calcium palladium phosphide (CaPd₂P₂) (space group I4/mmm, tetragonal) (single-crystalline, (001) top surface, in-plane current with I ⟂ [100], specularity parameter p = 0 at all surfaces) was studied in r2SCAN + a Boltzmann size-effect model (remark: not checked against measurements; its bulk resistivity comes from a calculation that missed its lab check), where its thin-film resistivity at 295 K (5 nm thick) equals 51.7 μΩ cm, its thin-film resistivity at 295 K (10 nm thick) equals 42.5 μΩ cm and its thin-film resistivity at 295 K (20 nm thick) equals 36.8 μΩ cm.
gaseous i-C3F7CN (name: heptafluoroisobutyronitrile) was studied in ωB97M-V//ωB97X-D3(BJ), where its vertical ionization energy equals 13.27 eV.
Within r2SCAN+rVV10, TiCl4 adsorbed on 4H-SiC(0001), with one H on each top Si atom (coverage 1.02 per nm², intact) is found to have a deformation energy of the surface of 0.00 eV, a deformation energy of the adsorbate of 0.00 eV, an interaction energy of the deformed adsorbate and surface of -0.30 eV, a nonlocal dispersion term of the adsorption energy of -0.25 eV, a zero-point energy change on adsorption of 0.01 eV and a highest harmonic wavenumber of the adsorbate of 507 cm-1.
Measurements on MoCl2 (Cmce) find a formation enthalpy of -67.4 kcal/mol (298 K). Within rev-vdW-DF2, molybdenum chloride (MoCl₂) (space group Cmce, orthorhombic) (remark: not checked against measurements) is found to have a formation energy of -1.08 eV/atom.